DFT results

[r2SCAN+U] TaVO₄(110) surface (I4₁md), 2 O termination above TaV, from the bulk band edges: ionization potential = 6.38 eV